compound	system	theory	remark	initial-state ΔBE(O 1s) vs. the O mean in the defect-free film [eV]	initial-state O 1s core-level binding energy shift relative to the same atom in the defect-free structure [eV]
amorphous multicomponent oxide with In, Ga and Zn cations in a mole ratio of 5:1:3	O atom (bonded to 2 Ga and 2 Zn; 2.86 Å from the defect) at an O vacancy holding one H (charge +1; as H on metal; the missing O was bonded to 3 In and 1 Zn; nearest metals Zn at 1.9 Å, In at 2.1 Å, In at 2.2 Å, In at 2.8 Å and Zn at 3.0 Å)	DFT-r2SCAN	not checked against measurements; a learned potential made the glass; without the cell's charged background, about 0.2 eV higher per unit of positive charge; with the core hole its sign may differ	0.41	0.01
amorphous multicomponent oxide with In, Ga and Zn cations in a mole ratio of 3:1:1	O atom (bonded to 3 In and 1 Ga; 3.29 Å from the defect) at an O vacancy (charge +2; the missing O was bonded to 2 In and 1 Ga; nearest metals Ga at 2.1 Å, In at 2.2 Å, In at 2.3 Å, In at 3.2 Å and Zn at 3.3 Å)	DFT-r2SCAN	not checked against measurements; a learned potential made the glass; includes a lasting rearrangement of the glass; without the cell's charged background, about 0.2 eV higher per unit of positive charge; with the core hole its sign may differ	0.36	0.13
amorphous In-Ga oxide (In:Ga = 1:5)	O atom (bonded to 1 In and 2 Ga; to 2 In and 2 Ga without the defect; 3.73 Å from the defect) at an O vacancy holding one H (charge -1; as H on metal; the missing O was bonded to 1 In and 2 Ga; nearest metals In at 1.9 Å, Ga at 2.0 Å, Ga at 2.8 Å, Ga at 3.5 Å and Ga at 3.6 Å)	DFT-r2SCAN	not checked against measurements; a learned potential made the glass; it may ionize in a larger cell; metals trap two of the electrons, and in HSE06 such forms are almost never as stable as charge +1; without the cell's charged background, about 0.2 eV higher per unit of positive charge; with the core hole its sign may differ	-0.82	-0.69
amorphous Ga-Zn-O with Ga:Zn = 5:1	O atom (bonded to 3 Ga; 2.74 Å from the defect) at an O vacancy (charge 0; the missing O was bonded to 3 Ga; nearest metals Ga at 1.4 Å, Ga at 1.6 Å, Ga at 2.0 Å, Ga at 2.8 Å and Zn at 3.1 Å)	DFT-r2SCAN	not checked against measurements; a learned potential made the glass; with the core hole its sign may differ	0.08	-0.35
amorphous In-Ga oxide (In:Ga = 1:2)	O atom (bonded to 3 Ga; 2.96 Å from the defect) at an O vacancy holding two H (charge +2; as one H on metal and a hydroxyl; the missing O was bonded to 3 Ga; nearest metals Ga at 1.8 Å, Ga at 2.3 Å, Ga at 2.7 Å, Ga at 3.0 Å and Ga at 3.0 Å)	DFT-r2SCAN	not checked against measurements; a learned potential made the glass; without the cell's charged background, about 0.2 eV higher per unit of positive charge; with the core hole its sign may differ	0.33	0.14
amorphous In-Ga-Zn oxide (In:Ga:Zn = 2:1:3)	O atom (bonded to 3 In and 1 Ga; 3.42 Å from the defect) at an O vacancy (charge +2; the missing O was bonded to 2 In and 1 Zn; nearest metals Zn at 2.4 Å, Zn at 2.6 Å, In at 2.7 Å, In at 3.0 Å and In at 3.1 Å)	DFT-r2SCAN	not checked against measurements; a learned potential made the glass; without the cell's charged background, about 0.2 eV higher per unit of positive charge; with the core hole its sign may differ	0.31	0.00
amorphous Ga-Zn-O with Ga:Zn = 1:2	O atom (bonded to 1 Ga and 3 Zn; 3.95 Å from the defect) at interstitial H (charge -1; as a hydroxyl; nearest metals Ga at 2.4 Å, Zn at 2.4 Å, Zn at 2.5 Å, Zn at 2.6 Å and Zn at 2.7 Å)	DFT-r2SCAN	not checked against measurements; a learned potential made the glass; metals trap two of the electrons, and in HSE06 such forms are almost never as stable as charge +1; without the cell's charged background, about 0.2 eV higher per unit of positive charge; with the core hole its sign may differ	0.60	0.21
amorphous Ga-Zn oxide (Ga:Zn = 1:1)	O atom (bonded to 2 Ga and 1 Zn; 2.78 Å from the defect) at an O vacancy holding two H (charge 0; as two H on metals; the missing O was bonded to 2 Ga and 1 Zn; nearest metals Ga at 1.8 Å, Ga at 1.9 Å, Zn at 2.4 Å, Zn at 2.6 Å and Ga at 3.4 Å)	DFT-r2SCAN	not checked against measurements; a learned potential made the glass; includes a lasting rearrangement of the glass; with the core hole its sign may differ	0.11	-0.11